Simulation summary

[r²SCAN+D4] rhombohedral NbAs7O13 [#160]: magnetic moment per atom = 0.0 μ_B/atom
[rev-vdW-DF2] tetragonal magnesium indium telluride (MgIn2Te4) [#121]: magnetic moment per atom = 0.0 μ_B/atom
[PBE] tetragonal Sr2Au [#139]: magnetic moment per atom = 0.0 μ_B/atom
[r²SCAN+rVV10] NiTa4Te4 [P4/mcc] (remark: the magnetic order is undecided): magnetic moment per atom = 0.0 μ_B/atom
[r2SCAN] orthorhombic RhCuGaAl [#67]: magnetic moment per atom = 0.0 μ_B/atom
[r2SCAN] rhombohedral CaMgSn2O6 [#148]: magnetic moment per atom = 0.0 μ_B/atom
[r²SCAN+rVV10] BaRhH2 [P4/mmm]: magnetic moment per atom = 0.0 μ_B/atom
[r²SCAN+rVV10] cubic Rb3TaO4 [#198]: magnetic moment per atom = 0.0 μ_B/atom
[r2SCAN] PtO [P42/mmc]: magnetic moment per atom = 0.0 μ_B/atom
[r2SCAN] CsSb(CO3)F2 [P21]: magnetic moment per atom = 0.0 μ_B/atom
[r2SCAN] orthorhombic PdSeS [#19]: magnetic moment per atom = 0.0 μ_B/atom
[r²SCAN+rVV10] monoclinic Bi7Ni2I4 [#12]: magnetic moment per atom = 0.0 μ_B/atom
[r²SCAN+rVV10] cubic La3Th [#221]: magnetic moment per atom = 0.0 μ_B/atom
[r²SCAN+rVV10] cubic Cs2KYF6 [#225]: magnetic moment per atom = 0.0 μ_B/atom
[r²SCAN+rVV10] orthorhombic K3TaSe2S2 [#42]: magnetic moment per atom = 0.0 μ_B/atom
[r²SCAN+rVV10] cubic Cs6PtTe2 [#225]: magnetic moment per atom = 0.0 μ_B/atom
[r2SCAN] tetragonal SrBi3 [#139]: magnetic moment per atom = 0.0 μ_B/atom
[r²SCAN+D4] NH4I phase III: magnetic moment per atom = 0.0 μ_B/atom
[PBEsol] tetragonal sodium tetrachloropalladate (Na2PdCl4) [#83]: magnetic moment per atom = 0.0 μ_B/atom
[r²SCAN+rVV10] tetragonal Hg(CN)2 [#122]: magnetic moment per atom = 0.0 μ_B/atom
[HSE06] rhombohedral silver antimony selenide (AgSbSe2) [#166]: magnetic moment per atom = 0.0 μ_B/atom
[r²SCAN+rVV10] tetragonal YCuSb2 [#129]: magnetic moment per atom = 0.0 μ_B/atom
[PBEsol] trigonal palladium ditelluride (PdTe2) [#164]: magnetic moment per atom = 0.0 μ_B/atom
[r²SCAN+rVV10] orthorhombic potassium trifluorostannate(II) (KSnF3) [#59]: magnetic moment per atom = 0.0 μ_B/atom
[r2SCAN] Sc2ReAg2 [I4/mmm]: magnetic moment per atom = 0.0 μ_B/atom
[r2SCAN] trigonal Na4Ga3N3 [#156]: magnetic moment per atom = 0.0 μ_B/atom
[r²SCAN+D4] Al2(CN2)I4 [C2/m]: magnetic moment per atom = 0.0 μ_B/atom
[PBE] trigonal Y2AgI2 [#164]: magnetic moment per atom = 0.0 μ_B/atom
[r²SCAN+D4] hexagonal boron nitride (BN) [#187]: magnetic moment per atom = 0.0 μ_B/atom
[r2SCAN] Rb2TlBiF6 [I4/m]: magnetic moment per atom = 0.0 μ_B/atom
[r2SCAN] hexagonal CrBe2 [#194]: magnetic moment per atom = 0.0 μ_B/atom
[HSE06] monoclinic ordered K1.5Li0.5TiO3 [#12]: magnetic moment per atom = 0.0 μ_B/atom